First-principles data

1. SiOCH model surface of methylated a-SiO<sub>2</sub> (2.8 Si-CH<sub>3</sub>/nm², 1.4 OH/nm²), RuO4 adsorbed on a full inhibitor layer of butyltrihydroxysilane (bound by Si(nBu)(OH)3 → SiC4H11O3* + H*; 2.8 per nm²), A = 1.45 nm² per cell: transition-state theory on ωB97M-V//r2SCAN+rVV10 (remark: not checked against measurements; one patch of a glass that a learned potential made; the slab may have a lower form; with estimated vibrations) k<sub>B</sub> T² d ln k<sub>des</sub>/dT for molecular desorption at 250 °C 0.39 eV, log10(k<sub>des</sub>/s⁻¹) for molecular desorption at 150 °C 10.7, log10(k<sub>des</sub>/s⁻¹) for molecular desorption at 250 °C 11.6, log10(k<sub>des</sub>/s⁻¹) for molecular desorption at 350 °C 12.2
2. amorphous Si<sub>3</sub>N<sub>4</sub> surface with 4.3 NH<sub>2</sub> nm⁻² and 4.3 NH nm⁻², WCl5 adsorbed on a full inhibitor layer of acetic acid (bound by AcOH + NH2* → C2H3O2* + NH3; 4.3 per nm²), A = 1.16 nm² per cell: transition-state theory on optB88-vdW//r2SCAN+rVV10 (remark: not checked against measurements; one patch of a glass that a learned potential made; the slab has a lower form; with estimated vibrations) k<sub>B</sub> T² d ln k<sub>des</sub>/dT for molecular desorption at 400 °C 0.98 eV, log10(k<sub>des</sub>/s⁻¹) for molecular desorption at 250 °C 8.1, log10(k<sub>des</sub>/s⁻¹) for molecular desorption at 400 °C 10.2, log10(k<sub>des</sub>/s⁻¹) for molecular desorption at 550 °C 11.5
3. clean W(110), bis(cyclopentadienyl)dimethylhafnium adsorbed on a full inhibitor layer of 3-hexyne (bound by hexyne → C6H9* + ½ H2; 3.4 per nm²), less one molecule per cell,, A = 1.48 nm² per cell: transition-state theory on r2SCAN+rVV10 (remark: not checked against measurements; with estimated vibrations) k<sub>B</sub> T² d ln k<sub>des</sub>/dT for molecular desorption at 250 °C 0.69 eV, log₁₀ of the Arrhenius prefactor for desorption of the intact molecule, in s⁻¹, at 250 °C 17.8, log10(k<sub>des</sub>/s⁻¹) for molecular desorption at 150 °C 9.5, log10(k<sub>des</sub>/s⁻¹) for molecular desorption at 250 °C 11.1, log10(k<sub>des</sub>/s⁻¹) for molecular desorption at 350 °C 12.2